{"compound": "clean p(2×2)-reconstructed Si(100) surface with asymmetric (buckled) dimers after uptake of 10.2 Cl atoms/nm²", "system": "in-plane supercell area: 1.18 nm2", "method": "r2SCAN+rVV10", "remark": "a rebuilt layer, which a real surface needn't reach; from a provisional projection", "average ICOHP of the Cl-Si bonds for added Cl coordinated to 1 Si [eV]": -7.17, "mean chlorine–silicon bond order (ICOBI) for added chlorine bound to 1 Si": 0.89}
{"compound": "layer-ordered wurtzite AlN with La on 8.33% of cation sites, all in every second (0001) cation layer", "system": "unstrained Al44La4N48 supercell", "method": "hybrid DFT (HSE06)", "ε11^S (static, ⊥ c)": 9.37, "static dielectric constant parallel to c at constant strain, ε∥^S": 10.41}
{"compound": "gas-phase reaction Al(N(CH3)2)2I → Al(N(CH3)2)(CH3N)I + CH3", "method": "RPBE//PBE0-D3(BJ)", "remark": "not checked against measurements", "heat of reaction, ΔH, at 298 K [kJ/mol]": 308.4}
{"compound": "MoO2Cl2 adsorbed on hydroxylated wurtzite ZnO(10-10), with 3.0 terminal OH, 3.0 bridging OH and 3.0 H2O per nm²", "system": "intact molecule, surface coverage 0.75 nm^-2", "method": "r2SCAN+rVV10", "remark": "at best metastable, as a reacted form is lower in r2SCAN+rVV10; a bond of the surface opens", "adsorption-induced deformation energy of the surface [eV]": 1.66, "adsorbate strain energy (distortion/interaction analysis) [eV]": 1.51, "interaction energy between the distorted adsorbate and distorted surface [eV]": -4.53, "nonlocal dispersion contribution to the adsorption energy [eV]": -0.41, "adsorption-induced change in zero-point energy [eV]": 0.02, "maximum harmonic frequency of the adsorbate [1/cm]": 1010}
{"compound": "Cl on O's site in amorphous In-Zn oxide (In:Zn = 1:1)", "system": "at an O site originally bonded to Zn at 1.93 Å, In at 2.11 Å, In at 2.13 Å, In at 2.62 Å, Fermi level at the conduction band minimum, against ½Cl2 and ½O2", "method": "HSE06 (relaxed in HSE06)", "remark": "a learned potential made the glass; not checked against measurements; one site in one model; includes a lasting rearrangement of the glass", "defect formation energy, q = +1 [eV]": 0.67}
{"compound": "amorphous Ta2N with one added Ga atom", "system": "relaxed from the largest voids, site-averaged", "method": "RPBE on r2SCAN geometries", "remark": "not checked against measurements; a learned potential made the glass", "E_sol vs. bulk Ga [eV]": -0.10}
{"compound": "cubic BAs", "space_group": "F-43m", "system": "H-for-As substitution (H_As), q = -1, spin 1/2, with off-center relaxation of H, defects at 1×10²⁶ m⁻³, phonon-electron scattering omitted", "method": "HSE06 (partly with r2SCAN force constants) + T-matrix and Boltzmann transport", "remark": "the same calculation in r2SCAN missed its lab check on dopants that give free carriers; leaves out scattering by the defect's spin or reorientation", "⟨τph-def⁻¹⟩ at 1.5 THz (mass difference only) [ns⁻¹]": 0.19, "⟨τph-def⁻¹⟩ at 2 THz (mass difference only) [ns⁻¹]": 0.57, "⟨τph-def⁻¹⟩ at 3 THz (mass difference only) [ns⁻¹]": 2.6, "⟨τph-def⁻¹⟩ at 4 THz (mass difference only) [ns⁻¹]": 7.9, "⟨τph-def⁻¹⟩ at 6 THz (mass difference only) [ns⁻¹]": 38, "⟨τph-def⁻¹⟩ at 8 THz (mass difference only) [ns⁻¹]": 69}
{"compound": "Ta", "space_group": "Im-3m", "system": "Ge_Ta at the unstable stacking fault along the 1/2[1-11] slip path on (110)", "method": "DFT (r2SCAN)", "remark": "not checked against measurements", "segregation energy at the site closest to the fault plane (negative = bound) [eV]": -0.315, "Δγ per 1% of sites (dilute random solution estimate) [mJ/m²]": -6.4}